| Crystal | Space group | Case | Method | Remark | ⁷³Ge principal hyperfine coupling constant of smallest magnitude [MHz] | ⁷³Ge principal hyperfine coupling constant of intermediate magnitude [MHz] | Largest-magnitude principal value of the ⁷³Ge hyperfine tensor [MHz] |
|---|---|---|---|---|---|---|---|
| zinc-blende Si$_{0.5}$Ge$_{0.5}$ | - | nitrogen at the silicon position, an ordered alloy, charge 0, spin 1/2, about Td symmetry, nucleus: Ge with 4 Si at 2.40 to 2.43 Å, 4.1 Å from the atom with the most spin, mean of 12 alike | hybrid DFT (HSE06) | the isotropic part lacks core polarization | -8.95 | -9.22 | -10.5 |
| diamond-cubic Ge | Fd-3m | N on Ge's site, at the measured lattice, charge 0, spin 1/2, about C3v symmetry, nucleus: Ge with 1 N at 2.12 Å and 3 Ge at 2.49 to 2.50 Å, with the most spin, mean of 3 alike | hybrid DFT (HSE06) | probably depends on the cell's size; sensitive to the k-mesh; the isotropic part lacks core polarization | -56.4 | -56.5 | -65.8 |
| α-quartz germanium dioxide | P3$_1$21 | oxygen vacancy neighboring a hydrogen interstitial, charge 0, spin 1/2, about C1 symmetry, nucleus: Ge with 3 O at 1.78 to 2.17 Å, 2.78 Å from the atom with the most spin | hybrid DFT (HSE06) | this charge is never the stable one; the isotropic part lacks core polarization | -619 | -622 | -629 |